[PBE] ZnBe₃Fe₂ [P6₃/mmc]: maximum atomic magnetic moment μ_max = 2.15 μ_B, Js = 0.79 T, magnitude of the spin polarization at the Fermi level = 15 %, energetic preference for ferromagnetism over the lowest-lying alternative ordering = 102 meV per magnetic atom
[r2SCAN] Hg₅Pt₃Pr [Amm2]: mass density = 14.93 g cm⁻³, density of states at the Fermi energy = 0.334 per eV per atom